Simulation summary

Ni2Co3Ru5 in Amm2, Amm2 order with 60% unlike pairs by DFT (r2SCAN) => D(E) averaged from about 0.2 eV below to about 0.2 eV above E_F 1.086 states/eV per atom, spin polarisation near the Fermi level -17.56 %, highest spin moment of any atom 1.909 μB
Ta6Pt7 in R-3m by DFT (r2SCAN) => D(E) averaged from about 0.4 eV below to about 0.4 eV above E_F 0.747 states/eV per atom, Voigt–Reuss–Hill shear modulus 79.20 GPa, aggregate Young's modulus Y (VRH) 215.9 GPa, elastic stiffness c11 467.8 GPa, elastic stiffness c12 192.0 GPa, elastic stiffness c13 146.1 GPa
CrAu6In in P4/mmm, spins alternating (001) planes by DFT (r2SCAN) => magnetic moment 0.00 Bohr magnetons per atom
In3GaAs4 in I4/mmm by DFT (PBEsol) => D(E) averaged from about 0.2 eV below to about 0.2 eV above E_F 0.544 states/eV per atom